{"formula": "*CHNH → *HCN + *H on NiSi2(111) (Si-terminated)", "xc": "harmonic transition-state theory on RPBE//rev-vdW-DF2", "lg(k_fwd/s⁻¹) at 200 °C": -2.7, "lg(k_fwd/s⁻¹) at 300 °C": 0.0, "lg(k_fwd/s⁻¹) at 400 °C": 1.9, "base-10 logarithm of the per-site reverse rate constant in s⁻¹ at 300 °C and unit coverages": 0.9}
{"formula": "antiparallel bilayer of CdI2-type PbCl2 on InSe sliding from AbbA BaC to AbbA CbA stacking", "case": "stacking order: bottom → top, anions: uppercase, in-plane lattices: strained to match", "xc": "HSE06-D3(BJ) on r2SCAN+rVV10 geometries", "remark": "not checked against measurements", "change in the vacuum-to-vacuum electric potential difference, top minus bottom [mV]": 34.2, "half the magnitude of the change in 2D out-of-plane polarization on switching [pC/m]": 0.151}